Computed values

r2SCAN+rVV10 predicts that orthorhombic Au1 Ca1 Ga1 in Pnma, no. 62 has a shear modulus μ of 31 GPa and an elastic modulus of 82 GPa. r2SCAN+rVV10 predicts that orthorhombic Cs1 Mn1 Pr1 Te3 in Cmcm, no. 63 has a shear modulus μ of 12 GPa and an elastic modulus of 31 GPa. DFT-r2SCAN gives triclinic Ag2 Cd1 Se2 Si1 Te2 in P1, no. 1 a shear modulus μ of 14 GPa and an elastic modulus of 39 GPa. DFT-r2SCAN gives rhombohedral N8 Ti3 Y5 in R-3m, no. 166 a shear modulus μ of 147 GPa and an elastic modulus of 355 GPa.